Calculated properties

## Ti2CN (R-3m), neutral N on the C site (NC), in-plane biaxial strain of +1.5%, (0001) orientation (pseudocubic {111}), 28-atom simulation cell
LDA results
average outward relaxation of the first-neighbor shell around the defect: 0.005 angstrom
maximum host-atom displacement: 0.009 angstrom

## 4H-zinc sulfide, neutral S vacancy (VS) (site 1 of 2), 32-atom host supercell
PBEsol results
average outward relaxation of the first-neighbor shell around the defect: -0.214 angstrom
maximum host-atom displacement: 0.547 angstrom